| Crystal | Space group | Case | Theory | Remark | Result |
|---|---|---|---|---|---|
| HoNaRb2F6 | No. 87 | V_Rb, under the most favorable growth conditions for the defect | r²SCAN with HSE06 band edges | further charges may be stable | formation energy with Fermi level at valence band top (charge 0) 1.15 eV; formation energy with Fermi level at valence band top (charge -1) 3.65 eV |
| ZnMg2O3 | No. 36 | Cl_O, at (0, 0.33, 0.89) on Wyckoff site 4a, growth optimized to form this defect | r²SCAN with HSE06 band edges | - | formation energy with Fermi level at valence band top (charge +1) -1.76 eV; formation energy with Fermi level at valence band top (charge 0) 2.42 eV |
| C7H10Al3FNO12P3 | P-1 | O vacancy, site 2i at 0.35 1.0 0.81, in equilibrium with the phases into which the crystal would decompose | r²SCAN+rVV10 with HSE06 band edges | further charges may be stable | formation energy with Fermi level at valence band top (charge +1) -0.95 eV; formation energy with Fermi level at valence band top (charge 0) 1.96 eV |
| Sn2BaO3 | No. 15 | O_i, under the most favorable growth conditions for the defect | r²SCAN with HSE06 band edges | further charges may be stable | formation energy with Fermi level at valence band top (charge 0) 0.99 eV; formation energy with Fermi level at valence band top (charge -1) 2.48 eV; formation energy with Fermi level at valence band top (charge -2) 3.46 eV |
| pyrite-type MgSe2 | - | H_i, under the most favorable growth conditions for the defect | r²SCAN with HSE06 band edges | further charges may be stable | formation energy with Fermi level at valence band top (charge +1) 0.89 eV; formation energy with Fermi level at valence band top (charge 0) 2.08 eV; formation energy with Fermi level at valence band top (charge -1) 3.07 eV |
| Be4Te3Se | P-4m2 | N on Te's site, site 2f at 0.5 0.5 0.26, in the growth that favours it most | r²SCAN with HSE06 band edges | - | formation energy with Fermi level at valence band top (charge 0) 2.74 eV; formation energy with Fermi level at valence band top (charge -1) 2.84 eV |
| SrGa2O4 | P21 | interstitial O, in the growth that favours it most | r²SCAN with HSE06 band edges | - | formation energy with Fermi level at valence band top (charge +2) -0.05 eV; formation energy with Fermi level at valence band top (charge +1) 0.76 eV; formation energy with Fermi level at valence band top (charge 0) 2.15 eV; formation energy with Fermi level at valence band top (charge -1) 4.96 eV; formation energy with Fermi level at valence band top (charge -2) 7.83 eV |
| LiAlSi2O6 | C2/c | P on Si's site, in the growth that favours it most | r²SCAN with HSE06 band edges | - | formation energy with Fermi level at valence band top (charge +1) -3.34 eV; formation energy with Fermi level at valence band top (charge 0) 3.04 eV; formation energy with Fermi level at valence band top (charge -1) 8.12 eV |
| Zn2CdMgTe4 | No. 121 | Cd_Zn, under the most favorable growth conditions for the defect | r²SCAN+rVV10 with HSE06 band edges | - | formation energy with Fermi level at valence band top (charge 0) -0.03 eV |
| pre-perovskite PbTiO3 | I4/m | Cl on O's site, site 8h at 0.26 0.55 0, in the growth that favours it most | r²SCAN with HSE06 band edges | - | formation energy with Fermi level at valence band top (charge +1) -0.94 eV; formation energy with Fermi level at valence band top (charge 0) 1.86 eV; formation energy with Fermi level at valence band top (charge -1) 5.18 eV |
| ZnBa2F6 | No. 139 | V_Ba, under the most favorable growth conditions for the defect | r²SCAN with HSE06 band edges | further charges may be stable | formation energy with Fermi level at valence band top (charge -1) 3.33 eV; formation energy with Fermi level at valence band top (charge -2) 5.25 eV |
| W2MoSe6 | P-6m2 | interstitial H, in the growth that favours it most | r²SCAN+rVV10 with HSE06 band edges | - | formation energy with Fermi level at valence band top (charge +1) 0.89 eV; formation energy with Fermi level at valence band top (charge 0) 2.06 eV; formation energy with Fermi level at valence band top (charge -1) 3.54 eV |